{"compound": "second transition state in the aqueous cleavage of the Ge-H bond of Ge(GeH3)F2-H (a cluster model of germanium) by F⁻", "system": "3 further explicit waters, etchant at 1 mol/L, associative path; at this point: Ge-O forms", "method": "ωB97M-V/SMD//B3LYP-D4", "WBI of the Ge–H bond to the leaving group": 0.83, "IAO atomic charge at the Ge centre [e]": 1.19, "net atomic charge of the leaving H from IAO population analysis [e]": -0.19, "Wiberg index for the partially formed Ge-O bond": 0.09}
{"compound": "polar Pca2₁ phase of Hf0.5Zr0.5O2 with 6.25 cat.% Ca and 12.5 cat.% Nb", "system": "zero stress, single Hf13Zr13Nb4Ca2O64 SQS, homogeneous polarization switching via the tetragonal phase", "method": "LDA", "remark": "not checked against measurements; the tetragonal structure is no minimum here, so the path may pass by others", "barrier height for polarization switching [meV per formula unit]": 44.4, "energy difference between the reversed and initial states at fixed dopant positions [meV per formula unit]": -15.4, "ferroelectric polarization Ps along c, half of the total reversal 2P_s [μC/cm2]": 56.7}
{"compound": "appearance of F⁺ from gaseous PHF2 under electron impact (co-products: PHF + 2 e⁻)", "method": "PBE0-D3(BJ)//ωB97X-D3(BJ)", "remark": "not checked against measurements", "minimum energy thermochemically required for the reaction at 0 K [eV]": 22.45}
{"compound": "aqueous-phase breaking of the Si-Br bond of SiH3-Br by the F⁻ ion", "system": "3 additional explicit water molecules, 1 M etchant, associative mechanism", "method": "ωB97M-V/SMD//B3LYP-D4", "remark": "this method missed its lab check", "free energy of the pre-reaction complex with respect to the isolated reactants at 25 °C [kJ/mol]": 30.7, "ΔGIM relative to the sum of the isolated reactants (adduct intermediate, T = 25 °C) [kJ/mol]": -38.4, "Gibbs free energy change from the separated reactants to the product complex at 25 °C [kJ/mol]": -56.2}
{"compound": "In-Ga-Zn oxide (amorphous, 1:4:1 metal atomic ratio)", "system": "Ga atom (neighbours O at 1.88, 1.92, 1.93 and 2.32 Å; H at 1.53 Å; nearest metal Ga at 3.08 Å; 1.53 Å from the defect) at an O vacancy holding one H (charge -1; as H on metal; the missing O was bonded to 1 In and 2 Ga; nearest metals Ga at 1.7 Å, In at 1.8 Å, Ga at 2.3 Å, Ga at 3.2 Å and Ga at 3.3 Å)", "method": "HSE06 on r²SCAN geometries", "remark": "such values missed their lab check; a learned potential made the glass; metals trap two of the electrons, and in HSE06 such forms are almost never as stable as charge +1", "⁷¹Ga quadrupolar coupling constant C_Q [MHz]": -26.1, "η (EFG)": 0.75}
{"compound": "Ge on Ru's site in amorphous Ru50Ta50", "system": "mean over sites", "method": "r2SCAN", "remark": "a learned potential made the glass", "Bader effective charge of Ge, positive for electron loss [e]": -0.45, "V_Bader(Ge) [Å3]": 15.1, "magnetic moment of the germanium atom, m(Ge) [Bohr magnetons]": 0.0, "first-neighbour distance of the Ge atom [Å]": 2.48}
{"compound": "amorphous InGaZnO4 of low density (4.75 g/cm³)", "system": "O atom (bonded to 1 Ga and 2 Zn; 3.96 Å from the defect) at interstitial H (charge -1; as H on metal; nearest metals Zn at 1.6 Å, Zn at 1.7 Å, Ga at 3.7 Å, In at 3.8 Å and Zn at 3.9 Å)", "method": "r2SCAN", "remark": "such values missed their lab check; a learned potential made the glass; usually not the lowest form at this charge; includes a lasting rearrangement of the glass", "¹⁷O C_Q [MHz]": 5.83, "η (EFG)": 0.30}
{"compound": "C2/m β-Ga2O3 as a free-standing (-201) film of 6 cation layers", "system": "indices based on a 12.2 × 3.0 × 5.8 Å unit cell, 2×1 supercell, coverage of 2 H2O per 45 Å² on each side", "method": "r²SCAN+rVV10", "remark": "not checked against measurements", "diagonal component of the surface stress tensor along the 6.08 Å cell edge (tension positive) [N/m]": 0.16, "in-plane surface stress normal to the 6.08 Å lattice vector (positive = tensile) [N/m]": 0.43, "shear surface stress abs(f12) (axis 1 along the 6.08 Å lattice vector) [N/m]": 0.01}
{"compound": "Cu2O(100) with 5.6 bridging OH per nm² (a model of copper's native oxide)", "system": "reaction C4H10O3P* + H2 → BuPO3H2 + H* at a full inhibitor layer of butylphosphonic acid (bound by BuPO3H2 + OH* → PC4H10O3* + H2O; 5.6 per nm²), 1.43 nm² cell, gas at 10 Pa", "method": "transition-state theory on optB88-vdW//r²SCAN+rVV10", "remark": "r2SCAN+rVV10 missed its lab check on layers' densities and losses; a higher saddle may lie on the way; a lower path may exist", "log₁₀ of the net reaction rate per surface site (s⁻¹) at 150 °C, side reactions ignored": -15.6, "log₁₀ of the net reaction rate per surface site (s⁻¹) at 250 °C, side reactions ignored": -12.1, "log₁₀ of the net reaction rate per surface site (s⁻¹) at 350 °C, side reactions ignored": -9.7, "log₁₀ of the net reaction rate per surface site (s⁻¹) at 450 °C, side reactions ignored": -7.9}
{"compound": "amorphous RuO2 film on Ru(0001) bearing 3.8 OH/nm² (model of the native oxide on Ru)", "system": "reaction [C6H6N]* + HfCl4 → Cl* + [C6H6N]HfCl3 at a full inhibitor layer of aniline (bound by aniline + OH* → C6H6N* + H2O; 3.8 per nm²), surface cell area 1.57 nm²", "method": "optB88-vdW//r²SCAN+rVV10", "remark": "not checked against measurements; from a constrained structure, not a true saddle; its electronic state is in doubt; one patch of a glass that a learned potential made; the products lie above the transition state", "ETS − E(separated reactants) [eV]": 0.36}
{"compound": "Ti-alloyed polar Pca2₁ Hf0.5Zr0.5O2 with Ti on 6.25% of cation sites", "system": "(001)-oriented film at +2% epitaxial strain, biaxial, one Hf15Zr15Ti2O64 special quasirandom structure, uniform switching through the Pbcm phase, oxygen ions passing through the cation planes", "method": "r²SCAN+rVV10", "remark": "this method missed its lab check; real films switch at far lower fields", "intrinsic coercive field from the maximum slope of the switching path, forward [MV/cm]": 14.6, "intrinsic coercive field for backward switching, from the steepest slope of the energy path [MV/cm]": 14.7}
{"compound": "gaseous GaH(AsH3)", "system": "name: (arsine)hydridogallium", "method": "ωB97M-V//ωB97X-D3(BJ)", "remark": "not checked against measurements", "vertical ionisation energy (VIE) [eV]": 7.86, "adiabatic ionization energy [eV]": 7.45, "electron affinity at the fixed neutral geometry [eV]": 0.06, "adiabatic EA [eV]": 0.14, "VDE of the anion [eV]": 0.26}